Simulation summary

B2GP-PLYP-D3(BJ)//ωB97X-D3(BJ) predicts that the gas-phase dissociative ionization e⁻ + SiCpCl2 → SiCl2 + Cp⁺ + 2 e⁻ (remark: not checked against measurements) has a 0 K thermochemical threshold energy of 9.56 eV.
PBE0-D3(BJ)//ωB97X-D3(BJ) gives the gas-phase electron-impact dissociative ionization e + BH(OH) → BH⁺ + OH + 2e (remark: not checked against measurements) a 0 K thermochemical threshold energy of 15.35 eV.
r2SCAN-D4//ωB97X-D3(BJ) gives the gas-phase dissociative electron attachment e⁻ + SeEtF → SeF + C2H5⁻ (remark: not checked against measurements) a 0 K thermochemical threshold energy of 2.96 eV.
B2GP-PLYP-D3(BJ)//ωB97X-D3(BJ) predicts that dissociative ionization of gaseous SiHClI$_2$ into SiHClI + I⁺ + 2 e⁻ by electron impact (remark: not checked against measurements) has a 0 K thermochemical threshold energy of 13.30 eV.